Calculated properties

r²SCAN+U gives triclinic RbFeSi₂O₆ (space group P1, no. 1) a formation energy from the elements of -2.63 eV per atom. r2SCAN gives orthorhombic Sm₂ZrS₅ (space group Pnma, no. 62) a formation energy from the elements of -2.21 eV per atom. r2SCAN predicts that trigonal LiEuBeF₅ (space group P3, no. 143) has a formation energy from the elements of -3.61 eV per atom. PBE predicts that tetragonal Os₄RhIr₄ (space group I4/mmm, no. 139) has a formation energy from the elements of 0.01 eV per atom. r2SCAN gives LiCaAuGe (space group F-43m) a formation energy from the elements of -0.45 eV per atom. r²SCAN+U gives rhombohedral Co₃Mn₄O₈ (space group R3̄m, no. 166) a formation energy from the elements of -1.68 eV per atom. r2SCAN predicts that monoclinic RbC₂O₂ (space group C2/m, no. 12) has a formation energy from the elements of -1.11 eV per atom. r²SCANh predicts that cubic SrAg₆O₈ (space group Fm3̄m, no. 225) has a formation energy from the elements of -0.44 eV per atom.